Computed values

r²SCAN+rVV10 run on Ru (0001), bare, H2 adsorbed on a full inhibitor layer of pivalic acid (bound by tBuCOOH → C5H9O2* + ½ H2; 3.8 per nm²), 1.57 nm² of surface per supercell (remark: this method missed its lab check on layers' densities and losses; a bond of the adsorbed molecule is much longer than in the gas) finished: adsorption energy for molecular (undissociated) adsorption, negative if favorable = -0.64 eV
optB88-vdW//r²SCAN+rVV10 run on Mo (110), bare, reaction MoF6 → MoF4* + F* + F* at a full inhibitor layer of butylphosphonic acid (bound by BuPO3H2 → PC4H10O3* + ½ H2; 5.9 per nm²), 1.54 nm² of surface per supercell (remark: not checked against measurements; a higher saddle may lie on the way; an inhibitor lifts off the surface, over an unknown barrier; from a constrained structure, not a true saddle; includes a rearrangement of the surface; the inhibitors move aside, over an unknown barrier; the top may be a constrained point on the way into the layer) finished: apparent activation energy relative to the separated reactants = 1.79 eV